Σ9 (110) twist grain boundary in bcc Nb by DFT (r2SCAN) -> shortest Nb–Nb interatomic distance 2.77 Å